DFT results

crystal & system & functional & θ$_{CW}$ (HSE06, fit to magnetic configurations) [K] \\
\hline
delafossite cuprous ferrite & transition: Néel & HSE06 fit to orders & 32 \\